With PET-OMAD-S (machine-learned potential), we obtain for BGa7Ta2W4 [C2] a volume of 15 Å³ per atom.

With r2SCAN, we obtain for a (110)-oriented OTa surface [Pm-3m] (9.9-Å-thick slab) a work function of 3.4 eV.